{"compound": "ErMnO3", "space_group": "Pnma", "method": "mBEEF", "largest on-site spin moment [μB]": 3.660}